According to PET-MAD-S 1.6 (machine-learned potential), GeSi7C8 (P3m1) has a V/N of 10.6 Å3/atom.